{"formula": "tetragonal Cu₂NiAsS₄", "sg": "I4̄2m", "case": "Ag_Cu center, sublattice concentration 1/8", "xc": "r²SCAN+rVV10", "density of states within about 0.4 eV of the Fermi energy [states/eV per atom]": 0.533}
{"formula": "rhombohedral TiNb₃C₂N₂", "sg": "R3m", "xc": "HSE12", "density of states within about 0.4 eV of the Fermi energy [states/eV per atom]": 0.228}